SrZn3Sb3 (R-3), neutral Sr vacancy, 28-atom supercell, referenced to the pure elements
functional: optB88-vdW
remark: doubtful: it includes the strain energy of another functional's geometry
formation energy E_f: 3.1 eV

Ba2Zn6Sn3 (P31m), neutral Zn vacancy (7-fold site), 33-atom cell, from the pure elements
functional: PET-MAD-S 1.6 (machine-learned potential)
formation energy E_f: 0.8 eV

Sr2AlNbO6 (I4/m), neutral O interstitial, 40-atom supercell, referenced to the pure elements
functional: HSE06 hybrid DFT
remark: doubtful: it includes the strain energy of another functional's geometry
formation energy E_f: 2.1 eV

TiPt3Se8 (P-3m1), neutral Ti on the Pt site (site 1 of 2), 36-atom supercell, referenced to the pure elements
functional: r2SCAN meta-GGA
remark: doubtful: it includes the strain energy of another functional's geometry
formation energy E_f: -1.8 eV

CaMg2Cu2 (I4/mmm), neutral Cu interstitial, 25-atom supercell, referenced to the pure elements
functional: HSE06 hybrid DFT
remark: doubtful: it includes the strain energy of another functional's geometry
formation energy E_f: 1.1 eV

CaLa3Se4 (Pm-3m), neutral Se vacancy (next to 6 La), 32-atom supercell, referenced to the pure elements
functional: PET-MAD-S 1.6 (machine-learned potential)
formation energy E_f: 5.0 eV

Hf5IrGa2 (Fmmm), neutral Hf vacancy (4-fold site), 32-atom supercell, referenced to the pure elements
functional: HSE06 hybrid DFT
remark: doubtful: it includes the strain energy of another functional's geometry
formation energy E_f: 2.0 eV

Ba2AuIn4Ge3 (P-4m2), neutral In on the Ba site, 30-atom supercell, referenced to the pure elements
functional: HSE06 hybrid DFT
remark: doubtful: it includes the strain energy of another functional's geometry
formation energy E_f: 2.4 eV

Pb6SSe4Te (P1), neutral S interstitial, 36-atom cell, from the pure elements
functional: DFT (PBEsol)
formation energy E_f: 0.9 eV

Zr3SeTe5 (P3m1), neutral Zr vacancy (site 3 of 3), 36-atom supercell, referenced to the pure elements
functional: DFT-LDA
remark: doubtful: it includes the strain energy of another functional's geometry
formation energy E_f: 5.1 eV

PuAl2 (Fd-3m), neutral Al vacancy, in the plutonium-rich limit, using a cell of 24 atoms
functional: TM
remark: doubtful: the cell isn't fully relaxed
formation energy E_f: 1.2 eV

In3AlAs4 (I-42m), neutral As on the Al site, 40-atom supercell, referenced to the pure elements
functional: vdW-DF3-opt2
remark: doubtful: it includes the strain energy of another functional's geometry
formation energy E_f: 2.2 eV